Computed values

Compound & Functional & Remark & Result \\
\hline
free-standing 2H-MoSe₂ monolayer with an adsorbed P atom & r²SCAN+rVV10 & the same atoms are lower as another defect; not checked against measurements & formation energy when neutral (from black P) 3.02 eV \\
Sb_Se point defect in suspended monolayer 2H-WSe₂ & hybrid DFT (HSE06) & a lower bound, as the guest's own compounds aren't counted; not checked against measurements & formation energy when neutral (W-rich, with Sb from solid Sb) 1.45 eV; formation energy when neutral (Se-rich, with Sb from solid Sb) 2.42 eV \\
Mo_W point defect in suspended monolayer 2H-WS₂ & r²SCAN+rVV10 & not checked against measurements & formation energy when neutral (from bcc Mo and bcc W) -0.25 eV \\
Fe on Mo's site beside a vacancy of S in free-standing monolayer 2H-MoS2 & rev-vdW-DF2 & a lower bound, as the guest's own compounds aren't counted; not checked against measurements & formation energy when neutral (Mo-rich, with Fe from bcc Fe) 3.07 eV; formation energy when neutral (S-rich, with Fe from bcc Fe) 1.73 eV \\